With RPBE//rev-vdW-DF2, we obtain for the reaction cyclo[CH2CH2CH2CHCH]* → cyclo[CH2CH2CHCHCH]* + H* on Rh(100) (remark: not checked against measurements) a reaction energy with each species adsorbed separately of -0.17 eV. Calculations on the reaction O-H* + O-Ti(NMe2)3* → (O)2Ti(NMe2)2* + HNMe2 (later ligand exchange; following O-H* + Ti(NMe2)4 → O-Ti(NMe2)3* + HNMe2; the grafted Ti is bonded to one O of the surface) on 2×1-reconstructed silicon (100) surface with each dimer capped by one OH and one H, every OH at the same end along the row (1.18 nm² cell) with rev-vdW-DF2//r2SCAN+rVV10 (remark: not checked against measurements; may be largely strain) yield a reaction energy ΔE with the products at infinite separation of -0.01 eV, a ΔE_rxn to the adsorbed products, prior to product desorption of -0.45 eV and a desorption energy of the gas-phase product of 0.44 eV. Calculations on the reaction Ir(CH2CHCH2)* → Ir* + CH2CHCH2* on Ir(100) with RPBE//rev-vdW-DF2 (remark: this method puts whole depositions too far uphill) yield a reaction energy with each species adsorbed separately of 0.04 eV. With PBE0-D3(BJ) on r2SCAN+rVV10 geometries, we obtain for the reaction Ge-Se + HCl → Ge-Cl + H-Se of one molecule with one Ge-Se bond in amorphous GeSe2 (at one 2.36 Å bond picked as typical, with the attacked Ge bonded to 4 Se, and the leaving Se to 2 Ge at an angle of 102° to the bond) (remark: the same calculation in r2SCAN+rVV10 missed its lab check on reaction energies; a learned potential made the glass) a reaction energy ΔE referenced to the isolated molecule and the bare glass, negative if favorable of 0.27 eV. Calculations on the reaction Ni(cyclo[C(CHCH3)CHCHCHCH])(EtCp)* → Ni(EtCp)* + cyclo[C(CHCH3)CHCHCHCH]* on Al-terminated NiAl(100) with optB88-vdW//rev-vdW-DF2 (remark: this method puts whole depositions too far uphill; a bond is so stretched that an adsorbate may be little more than its pieces) yield a reaction energy with each species adsorbed separately of -0.70 eV. With PBE0-D3(BJ) on r2SCAN+rVV10 geometries, we obtain for the reaction La-O + H2S → La-SH + H-O of one molecule with one La-O bond in vitreous La2Si2O7 (at one 2.41 Å bond picked for a low transition state, with the attacked La bonded to 7 O, and the leaving O to 1 Si and 2 La at angles of 97° and 121° to the bond) (remark: the same calculation in r2SCAN+rVV10 missed its lab check on reaction energies; a learned potential made the glass; other bonds change too; the search is unsure in glasses with a metal; the attacked bond doesn't fully break) a reaction energy ΔE referenced to the isolated molecule and the bare glass, negative if favorable of -0.88 eV. With r2SCAN on r2SCAN+rVV10 geometries, we obtain for the reaction Ti-O + H2S → Ti-SH + H-O of one molecule with one Ti-O bond in vitreous TiO2 (at one 1.94 Å bond picked as typical, with the attacked Ti bonded to 6 O, and the leaving O to 3 Ti at angles of 113° and 134° to the bond) (remark: the same calculation in r2SCAN+rVV10 missed its lab check on reaction energies; a learned potential made the glass; other bonds change too; the search is unsure in glasses with a metal; the molecule splits at another bond first) a reaction energy ΔE referenced to the isolated molecule and the bare glass, negative if favorable of 2.10 eV. With RPBE//rev-vdW-DF2, we obtain for the reaction Al(CH3CH(CH2)CH3)(hfac)* → Al(CH3CH(CH2)CH3)* + hfac* on Al/Cu-terminated θ-CuAl2(101) (hfac: hexafluoroacetylacetonate) (remark: this method puts whole depositions too far uphill; the surface itself rearranges) a reaction energy with each species adsorbed separately of 1.03 eV. With r2SCAN+rVV10//rev-vdW-DF2, we obtain for the reaction Ru(tmm)* → Ru(CH2C(CH)CH2)* + H* on Al/Ru-terminated RuAl(110) (tmm: trimethylenemethane) (remark: this method puts whole depositions too far uphill; the slab's lower magnetic state isn't used) a reaction energy with each species adsorbed separately of -0.26 eV. Calculations on the ligand transfer F* + SiFCl3 → Cl* + SiF2Cl2, which hands Cl to a top La atom (originally bonded to 9 F) on LaF3 surface with (0001) orientation (1.33 nm² cell) with r2SCAN+rVV10 (remark: not checked against measurements; other bonds change too) yield an energy change from the most tightly bound state found to the separated products of 0.73 eV. Calculations on the ligand transfer F* + TiCl4 → Cl* + TiFCl3, which hands Cl to a top Al atom (originally bonded to 3 O and 3 F; already with 2 Cl in place of as many F) on fluorinated α-Al2O3(0001), with 15.3 F per nm² (1.37 nm² cell) with r2SCAN+rVV10 (remark: not checked against measurements; a surface atom is also pulled from its site; the product has a lower form) yield a reaction energy from the separated reactants to the separated products of 2.33 eV and a product desorption energy of 1.35 eV. With RPBE//r2SCAN+rVV10, we obtain for the etch step *PdBr + *Br → PdBr2(g) (the Pd is an adatom, and takes Br from the terrace) on Pd(111) with its terrace covered by 1.0 Br per nm² (1.05 nm² cell) (remark: not checked against measurements; another form of the site takes a further ligand with no barrier; its electronic state is in doubt) a ΔE_rxn (to adsorbed products) of -0.11 eV and an E(adsorbed product, lowest form found) − E(reactant state) of -0.14 eV. With rev-vdW-DF2, we obtain for the reaction Sc(Me-amd)Cp2* → Sc(cyclo[CCHCHCHCH])(Me-amd)(Cp)* + H* on Sc/Si-terminated ScSi(010) (axes c < a < b) (Me-amd: N,N'-dimethylacetamidinate) (remark: this method puts whole depositions too far uphill; an adsorbate's ring lies on the surface, and has nearly left its metal) a reaction energy with each species adsorbed separately of -0.24 eV. Calculations on the elementary step SiH3CH3* → SiH2CH3* + H* on the Si termination of NbSi2(10-12) at 5.2 nm⁻² I precoverage (1.53 nm² cell) with optB88-vdW//rev-vdW-DF2 (remark: not checked against measurements; the surface itself rearranges; an adsorbed state may be short-lived; the layer rearranges into a higher form than its reference, and a lower one may exist) yield a reaction energy with each species adsorbed separately of -0.28 eV. With r2SCAN+rVV10, we obtain for the etch step *Ga + *NH2 + HBr(g) → *Ga-Br + NH3(g) (HBr turning NH2 into NH3; once the site has reacted with 2 HBr) on uncovered GaN (10-10) crystal face (0.99 nm² cell) (remark: not checked against measurements) a reaction energy from separated reactants to separated products of 0.33 eV. Calculations on Al(N(CH3)2)F_ads → Al(N(CH3)2)_ads + F_ads on Ni2Al3(10-11) (Al termination) with r2SCAN+rVV10//rev-vdW-DF2 (remark: this method puts whole depositions too far uphill) yield a reaction energy with each species adsorbed separately of 0.10 eV. Calculations on the reaction In-O + H2S → In-SH + H-O of one molecule with one In-O bond in vitreous InGaZnO4 (at one 2.07 Å bond picked for a low transition state and for a low product, with the attacked In bonded to 5 O, and the leaving O to 1 Zn, 2 Ga and 1 In at angles of 93°, 117° and 129° to the bond) with PBE0-D3(BJ) on r2SCAN+rVV10 geometries (remark: the same calculation in r2SCAN+rVV10 missed its lab check on reaction energies; a learned potential made the glass; other bonds change too; the search is unsure in glasses with a metal; the molecule splits at another bond first; the attacked bond doesn't fully break) yield a reaction energy ΔE referenced to the isolated molecule and the bare glass, negative if favorable of -0.60 eV. Calculations on *SiBrI3 → *SiI3 + *Br on Mo5Si3(110) (Si-terminated) with optB88-vdW//rev-vdW-DF2 (remark: not checked against measurements) yield a reaction energy with each species adsorbed separately of -0.42 eV. Calculations on the reaction CBr4(g) → CBr3* + Br* (dissociative adsorption) at the two atoms of one dimer (bare As and bare As) on clean GaAs(001) β2(2×4) (the dimer is a top one, 2.55 nm² cell) with rev-vdW-DF2//r2SCAN+rVV10 (remark: not checked against measurements) yield a product energy referenced to the separated reactants of -1.04 eV. Calculations on the reaction Si(CH3)3(OCH(CH2N(CH3)2)(CH3))* → dmap* + Si(CH3)3* on Ni(111) (dmap: 1-dimethylamino-2-propoxide) with optB88-vdW//rev-vdW-DF2 (remark: not checked against measurements) yield a reaction energy with each species adsorbed separately of -0.01 eV. Calculations on the reaction CH3(g) + H* → CH4(g) (abstraction by a radical) at a surface N adatom on H-passivated InN(0001) (2×2) surface with N adatoms (1.30 nm² cell) with HSE06-D3(BJ)//r2SCAN+rVV10 (remark: not checked against measurements) yield a reaction energy from separated reactants to separated products of 0.11 eV, a reaction energy ΔE, separated reactants → adsorbed products (before desorption) of 0.00 eV and a desorption energy of the gaseous product of 0.12 eV. Calculations on the elementary step SiH2I2* → SiH2I* + I* on the Si termination of Mo3Si(110) at 7.4 nm⁻² Br precoverage (1.35 nm² cell) with rev-vdW-DF2 (remark: not checked against measurements; the layer rearranges into a higher form than its reference, and a lower one may exist) yield a reaction energy with each species adsorbed separately of 0.99 eV. Calculations on the reaction CCHCHCHC* → CHCHCHC* + C* on Ru/Si-terminated CsCl-type RuSi(110) precovered with 14.4 Si per nm² (0.97 nm² cell) with r2SCAN+rVV10//rev-vdW-DF2 (remark: not checked against measurements; the surface itself rearranges) yield a reaction energy with each species adsorbed separately of 0.75 eV. Calculations on the reaction Cl* + SiH3* → SiH3Cl (ligand's removal by a reducing agent's fragment; following SiH3Cl → SiH3* + Cl*; the grafted Si is bonded to one Al of the surface) on clean (111) surface of Al (1.10 nm² cell) with RPBE//r2SCAN+rVV10 (remark: not checked against measurements) yield a reaction energy ΔE_r to the isolated products of 0.17 eV. Calculations on CNH2* → NH2* + C* on the Si-terminated (210) facet of HfSi in the b < c < a axis setting with RPBE//rev-vdW-DF2 (remark: not checked against measurements; the surface itself rearranges) yield a reaction energy with each species adsorbed separately of 0.26 eV. Calculations on CH2OH* scission to CHOH* + H* on Si-terminated ZrSi2 (021) (axis convention c < a < b) with rev-vdW-DF2 (remark: not checked against measurements) yield a reaction energy with each species adsorbed separately of 0.42 eV. With rev-vdW-DF2 on r2SCAN+rVV10 geometries, we obtain for the reaction Si-Si + HBr → Si-Br + H-Si of one molecule with one Si-Si bond in a-SiOₓ (x = 1.75, Si40O70 model) (lowest found in a search over such bonds) (remark: the same calculation in r2SCAN+rVV10 missed its lab check on reaction energies; the glass is a bond-switching model) a reaction energy ΔE referenced to the isolated molecule and the bare glass, negative if favorable of -0.67 eV. Calculations on the elementary step CH3CH(CH3)NCCH3* → CH3CH(CH2)NCCH3* + H* at the Co/Si-terminated (110) surface of CoSi2 with RPBE//rev-vdW-DF2 (remark: not checked against measurements) yield a reaction energy with each species adsorbed separately of 0.44 eV. With HSE06-D3(BJ)//r2SCAN+rVV10, we obtain for the etch step *GeF + HCl(g) → *GeF-Cl + H (on 1 O) (HCl splitting its H-Cl bond) on fluorinated tetragonal (rutile) GeO2(110) with surface densities of 5.6 nm⁻² terminal F and 5.6 nm⁻² bridging F (1.07 nm² cell) (remark: not checked against measurements; other bonds change too; sensitive to the slab's thickness) a relative energy of the product (separated reactants = 0) of 1.51 eV. Calculations on the reaction Mo(CH3C(CH2)(CH3)N)((CH3)3CN)(N(CH3)2)2* → Mo((CH3)3CN)(N(CH3)2)2* + CH3C(CH2)(CH3)N* on Mo/N-terminated β-Mo2N(001) with optB88-vdW//rev-vdW-DF2 (remark: this method puts whole depositions too far uphill) yield a reaction energy with each species adsorbed separately of 0.11 eV. Calculations on the reaction Bi (second layer) + Si (top layer) → Bi (top layer) + Si (second layer) (direct exchange between the top two layers; the two bonded atoms swap places directly, with no adatom or vacancy to help) on clean Si(001)-(2×1) under +1.5% biaxial strain (2.44 nm² cell) with rev-vdW-DF2//r2SCAN+rVV10 (remark: not checked against measurements; a bare dimer is flat rather than buckled in some state; on this stretched face a flat dimer may be lower) yield an E_rxn of -1.18 eV and a best-site reaction energy to the product, among the sites sampled of -1.36 eV. Calculations on the reaction Ta((CH3)3CN)(N(CH3)2)3(NH)* → Ta((CH3)3CN)(N(CH3)2)2(NH)* + N(CH3)2* on N-terminated ε-TaN(10-11) with optB88-vdW//rev-vdW-DF2 (remark: this method puts whole depositions too far uphill) yield a reaction energy with each species adsorbed separately of -1.45 eV.